{"compound": "AlB2-type NbB2", "space_group": "P6/mmm", "method": "DFT-PBEsol", "mean free path le of conduction electrons at 300 K [nm]": 7.686}
{"compound": "B1 lanthanum monosulphide", "method": "DFT-PBEsol", "mean free path le of conduction electrons at 300 K [nm]": 8.058}